compound & symmetry & case & experiment & functional & result \\
\hline
RuIr2O6 & P42/mnm & (110) surface, slab: large & - & r2SCAN meta-GGA & adsorption energy of H2O by r2SCAN -1.58 eV; adsorption energy of NH3 by r2SCAN -2.26 eV; adsorption energy of H2O less that of NH3 by r2SCAN 0.69 eV \\
Cu₂C₃S₃ & P1̄, No. 2 & - & - & r2SCAN meta-GGA & magnetic moment 0.00 μB per atom \\
InSb-I & - & interstitial H (Hᵢ) & - & r²SCAN+rVV10 & binding energy of one added H atom -1.58 eV; volume that one added H atom takes up 25.7 Å³; change of the cell's net moment with one H atom added 0.00 μB \\
V₈Si₃Te₇ & Amm2, No. 38 & - & - & GGA-PBEsol & volume 21.6 Å³ per atom \\
Hf₃TeS & P4/nmm, No. 129 & (001) face & - & r²SCAN+D4 & surface energy 0.17 J/m² \\
OsRh₂Pt & I4/mmm, No. 139 & - & - & r2SCAN meta-GGA & magnetic moment 0.00 μB per atom \\
Sr5LaAlHf3Ge2O18 & P21/m & - & - & r2SCAN meta-GGA & volume 12.3 Å³ per atom \\
WTe₂ & R3m, No. 160 & neutral Te vacancy (V_Te) & - & r²SCAN+rVV10 with the RPA's correction & energy of a vacancy of the most electronegative element with the RPA's correction 2.79 eV \\
MgTaON & P63mc & - & - & r2SCAN meta-GGA & shear modulus 177 GPa; Young's modulus 427 GPa \\
ordered In₀.₅Ga₀.₅As & P4̄m2, No. 115 & - & In0.5Ga0.5As (alloy, F-43m): band gap = 0.75 eV & HSE06 hybrid DFT & computed band gap 0.74 eV \\
BaAg2SiSe3S & Cm & - & - & r²SCAN+rVV10 & formation energy -0.95 eV per atom \\
BiTa₃O₉ & P3̄m1, No. 164 & - & - & r2SCAN meta-GGA & magnetic moment 0.00 μB per atom \\
hessite (Ag₂Te) & - & - & - & r2SCAN meta-GGA & shear modulus 15 GPa; Young's modulus 43 GPa \\
Hf2OsSi2 & P4/mbm & - & - & r2SCAN meta-GGA & mean energy of a set of vacancies 3.01 eV \\
GaP₆N₁₁ & Cm, No. 8 & - & - & r²SCAN+rVV10 & density 3.80 g/cm³; energy above competing phases -35 meV/atom; cohesive energy 4.81 eV/atom \\
Cs₂Zr₂₇Bi₁₈N₁₈ & P3m1, No. 156 & - & - & r2SCAN meta-GGA & density 7.63 g/cm³; energy above competing phases 70 meV/atom; cohesive energy 5.53 eV/atom; states at Fermi level 0.34 per eV per atom \\